When Ir diffusing by the vacancy mechanism in RhAl in Pm-3m, cubic (begun from Ir on an Al site and an Al vacancy, lowest pair configuration with Ir relocated to an Rh site) is calculated with PBEsol on r²SCAN geometries (remark: not checked against measurements; an upper bound; activation energies built on it missed their lab check), the 3D migration barrier is 2.26 eV and the peak energy of the highest impurity–vacancy exchange step, measured from the most strongly bound impurity–vacancy pair is 1.84 eV.
When an H atom (neighbours Zn at 1.71 Å (which has 3 O), Zn at 1.73 Å (4 O); nearest O at 2.61 and 2.62 Å) at an O vacancy with one H 2.1 Å away (charge 0; as H on metal; the missing O was bonded to 4 Zn; the metals nearest to the vacant site are Zn at 1.9 Å, Zn at 2.0 Å, Zn at 2.1 Å, Zn at 2.4 Å and Zn at 2.7 Å) in amorphous In-Zn oxide (In:Zn = 1:5) is calculated with LAK on r²SCAN geometries (remark: not checked against measurements; a learned potential made the glass; it may ionize in a larger cell; this form is never the stable one in HSE06), the isotropic hyperfine constant A_iso of ¹H is 45.4 MHz, the A_min(¹H) (hyperfine principal value of smallest magnitude) is 43.7 MHz, the principal hyperfine parameter Aii of ¹H (second largest in magnitude) is 43.9 MHz and the largest-magnitude principal value of the ¹H hyperfine tensor is 48.5 MHz.